DFT results

compound	system	functional	remark	result
(0001)-oriented β-Si₃N₄ with 6.0 NH₂ and 6.0 NH surface species per nm²	band of the Si-N stretch of NH2 bonded to Si (mixed with the motion of the slab's own bonds; 6 modes per cell) at the reacting site before the step N-MoF5* + NH3 → N-MoF4(NH2)* + HF (earlier: MoF6 binds at N-H and loses F as HF; one surface proton had also moved), A_cell = 1.5 nm²	PBEsol	not checked against measurements; less sure, as it couples to atoms that were held	IR intensity per cell with the field normal to the surface 21 km/mol
AbC BcA-stacked HfSSe/SnS₂ heterobilayer with HfSSe on top, ordered S-Hf-Se from the bottom	atomic planes listed from the bottom, A/B/C for anions, layers strained to share one in-plane unit cell	rev-vdW-DF2	not checked against measurements	E_VBM − E_vac (top side) -5.915 eV; conduction band minimum relative to the top vacuum level -5.470 eV
Ni interstitial in a-Hf₂Si₂O₅N₂	averaged over cells with only the lowest-energy site of each counted	DD-PBE0 on r2SCAN geometries	not checked against measurements; a learned potential made the glass	double donor level (2+/+) above Ev 2.68 eV; donor level (+/0) above Ev 3.47 eV; acceptor level (0/−) above Ev 3.97 eV
GaAs	Coᵢ, charge +1, spin 1, about Td symmetry, nucleus: As with 4 Ga at 2.45 to 2.46 Å, 6.34 Å from the atom with the most spin, mean of 24 alike	r2SCAN on HSE06 geometries	-	⁷⁵As NQCC 3.52 MHz; site spin magnetisation (Voronoi-cell integration) 0.002 electrons